Calculated properties

Calculations on rhombohedral In2SnS2Te2 (space group R3m) with DFT-HSE06 (remark: doubtful: it includes the strain energy of another functional's geometry) yield an energy of formation of -0.4 eV/atom. Calculations on tetragonal Al4NiRh3 (space group P4/mmm) with DFT-PBEsol yield an energy of formation of -1.0 eV/atom. Calculations on Nb5Si (space group Cmmm) with DFT-HSE06 yield an energy of formation of -0.3 eV/atom. Calculations on rhombohedral Sc2GeSe (space group R-3m) with vdW-DF3-opt1 yield an energy of formation of -1.3 eV/atom. Calculations on tetragonal RuVNb (space group I4mm) with DFT-PBEsol yield an energy of formation of -0.2 eV/atom. Calculations on tetragonal CuW4 (space group I4/mmm) with DFT-r2SCAN yield an energy of formation of 0.3 eV/atom. Calculations on rhombohedral CdMgSTe (space group R3m) with BEEF-vdW yield an energy of formation of -0.9 eV/atom. Calculations on ScSbSe3 (space group P21/m) with optB86b-vdW (remark: doubtful: it includes the strain energy of another functional's geometry) yield an energy of formation of -1.0 eV/atom. Calculations on hexagonal SnBaTeO6 (space group P-6c2) with DFT-HSE06 (remark: doubtful: it includes the strain energy of another functional's geometry) yield an energy of formation of -1.9 eV/atom. With RPA@r2SCAN, we obtain for tetragonal potassium metaborate (space group I-42d) an energy of formation of -2.3 eV/atom. In experiments on KBO2 (R-3c), the formation enthalpy is -981.6 kJ/mol (298.15 K). Calculations on monoclinic Sr2SbSnAs (space group P2_1/m) with rev-vdW-DF2 (remark: doubtful: it includes the strain energy of another functional's geometry) yield an energy of formation of -0.8 eV/atom. Calculations on cubic AgCaP (space group F-43m) with vdW-DF-cx yield an energy of formation of -0.5 eV/atom. With optB86b-vdW, we obtain for Ag2BC2 (space group I4/mmm) an energy of formation of 1.2 eV/atom. Calculations on trigonal Hg4Pb2STe5 (space group P3m1) with SOGGA yield an energy of formation of -0.1 eV/atom. With r2SCAN+SOC, we obtain for monoclinic Ti4Hf2C3N (space group C2) an energy of formation of -1.1 eV/atom. With DFT-PBEsol, we obtain for tetragonal Au4AgMg2 (space group I4/mmm) an energy of formation of -0.3 eV/atom. Calculations on orthorhombic W2RuTiN4 (space group Pmm2) with optPBE-vdW (remark: doubtful: it includes the strain energy of another functional's geometry) yield an energy of formation of -0.5 eV/atom. With DFT-HSE06, we obtain for tetragonal RhIrW2 (space group P4/mmm) an energy of formation of -0.3 eV/atom. With DFT-HSE06, we obtain for tetragonal Ru2CaGeAs (space group I4mm) an energy of formation of -0.7 eV/atom. With DFT-HSE06, we obtain for tetragonal Ir2Mo5Ta (space group P-4m2) (remark: doubtful: it includes the strain energy of another functional's geometry) an energy of formation of -0.2 eV/atom. With MACE-MPA-0 (machine-learned potential), we obtain for tetragonal AgLuO (space group P4/nmm) an energy of formation of -2.2 eV/atom. Calculations on Cs2AuI (space group P4/mmm) with DFT-HSE06 yield an energy of formation of -1.0 eV/atom. With PET-OMat-S+D3(BJ) (machine-learned potential), we obtain for trigonal In3PSb2 (space group P3m1) an energy of formation of 0.0 eV/atom. With DFT (LDA), we obtain for tetragonal NiV (space group P4/mmm) an energy of formation of -0.2 eV/atom. Calculations on HfSi2C3 (space group Imm2) with SCAN+rVV10 yield an energy of formation of -0.2 eV/atom. Calculations on YZnNiPb2 (space group I-4m2) with DFT-PBEsol yield an energy of formation of -0.1 eV/atom. Calculations on orthorhombic VWSiN (space group Pmm2) with r2SCAN+D3(BJ)-ATM yield an energy of formation of -0.3 eV/atom. With WC, we obtain for monoclinic HfAg2Sr2Se5 (space group C2/m) (remark: doubtful: it includes the strain energy of another functional's geometry) an energy of formation of -1.2 eV/atom. With DFT-r2SCAN, we obtain for orthorhombic Mg3Ba (space group Pmmm) an energy of formation of 0.0 eV/atom. Calculations on orthorhombic ZnPb2O3 (space group Immm) with DFT (LDA) yield an energy of formation of -1.2 eV/atom. With DFT-HSE06, we obtain for Ti3MoCo2 (space group Fmm2) (remark: doubtful: it includes the strain energy of another functional's geometry) an energy of formation of 0.0 eV/atom. Calculations on NaAg2GaCl6 (space group R3) with DFT-HSE06 yield an energy of formation of -1.1 eV/atom.